We ran rev-vdW-DF2 on the band of the Hf-O stretch of OH bonded to Hf and In (mixed with the In-O stretch of OH bonded to Hf and In; one mode per cell) at the reacting site after the step O-H* + HfCl4 → O-HfCl3* + HCl on hydroxyl-terminated bixbyite In2O3(111) with 3.4 bridging OH groups per square nanometer (computational cell 1.8 nm² in area) (remark: the product may have lower forms) and found that its mean length of the stretching bonds is 2.143 Å.
We ran DFT-PBEsol on the band of the symmetric Cu-N stretch of N bonded to two C and two Cu (mixed with the motion of the slab's own bonds; one mode per cell) at the reacting site after the step SiMe3(NMe2) → SiMe3* + NMe2* on clean (110) surface of copper (computational cell 1.1 nm² in area) (remark: the product may have lower forms) and found that its mean length of the stretching bonds is 1.963 Å.
We ran rev-vdW-DF2 on the band of the Si-O stretch of OH bonded to Si (mixed with the bend of OH bonded to Si; motion of the slab's own bonds; 8 modes per cell) at the reacting site before the step O-H* + HfBr4 → O-HfBr3* + HBr on α-cristobalite SiO2(101) with 4.9 single silanols per nm² (1.6 nm² cell) and found that its mean length of the stretching bonds is 1.644 Å.
We ran r2SCAN+rVV10 on the band of the Ga-O stretch of O bonded to Ga, Hf, In and Zn (mixed with the Zn-O stretch of O bonded to Ga, Hf, In and Zn; one mode per cell) at the reacting site after the step O-HfCl3* + H2O → O-HfCl2(OH)* + HCl (earlier: HfCl4 binds at O-H and loses Cl as HCl) on OH-terminated amorphous InGaZnO4 (6.9 OH nm⁻²) (computational cell 1.2 nm² in area) (remark: one small patch, and a learned potential made the glass; other bonds also changed, which the equation doesn't show; the product may have lower forms) and found that its mean length of the stretching bonds is 1.947 Å, its Cartesian force constant between the bond's two atoms (along the bond) is 6.4 eV/Å² and its share of the named motion in the band is 47 %.
We ran r2SCAN+rVV10 on the band of the Ru-C stretch of CH bonded to two C and Ru (mixed with the skeletal bend at CH bonded to two C and Ru; the lower in wavenumber of 2 such; 2 modes per cell) at the reacting site after the step RuCp2 → Ru(C5H5)* + C5H5* on clean (0001) surface of ruthenium (computational cell 1.0 nm² in area) (remark: the product may have lower forms) and found that its mean length of the stretching bonds is 2.272 Å, its Cartesian force constant between the bond's two atoms (along the bond) is 3.6 eV/Å² and its share of the named motion in the band is 66 %.
When the band of the C-H stretch of CH3 bonded to N (the higher in wavenumber of 2 such; 2 modes per cell) at the reacting site before the step NMe2* → MeN=CH2* + H* (earlier: NMe2 is adsorbed alone) on clean (110) surface of molybdenum (computational cell 1.1 nm² in area) is calculated with rev-vdW-DF2, the mean length of the stretching bonds is 1.108 Å.
We ran r2SCAN+rVV10 on the band of the antisymmetric Ge-H stretch of GeH3 bonded to Ge (2 modes per cell) at the reacting site after the step Ge2H6(g) → Ge2H5* + H* (at two bonded surface atoms (bare Si and bare Si)) on otherwise hydrogen-terminated Si(110) surface (computational cell 1.3 nm² in area) (remark: the product may have lower forms) and found that its mean length of the stretching bonds is 1.529 Å and its Cartesian force constant between the bond's two atoms (along the bond) is 15.8 eV/Å².
We ran rev-vdW-DF2 on the band of the antisymmetric Mo-F stretch of F bonded to Mo (the lower in wavenumber of 2 such; one mode per cell) at the reacting site after the step MoF6 → MoF5* + F* on bare Ir(111) (1.0 nm² cell) (remark: the product may have lower forms) and found that its mean length of the stretching bonds is 1.849 Å.